Simulation summary

1. monoclinic HfO2 (P21/c), La on Hf's site next to La on Hf's site, charge -1, spin 1/2, about C1 symmetry, nucleus: O with 2 Hf at 2.08 to 2.12 Å and 2 La at 2.38 to 2.39 Å, 2.52 Å from the atom with the most spin: PBEsol on HSE06 geometries (remark: this charge is never the stable one) isotropic ¹⁷O hyperfine coupling a -4.49 MHz, axial ¹⁷O hyperfine coupling b (A∥ = a + 2b) -10.2 MHz, net spin on the atom (in its Voronoi cell) 0.062 electrons